Crystal  Space group  Functional  Logarithmic derivative of the magnetic moment with respect to volume  Incompressibility K [GPa]
V3MoRu2  P4/mmm  r2SCAN  6.82  253
BaCo2P4  I4/mmm  r2SCAN  4.18  109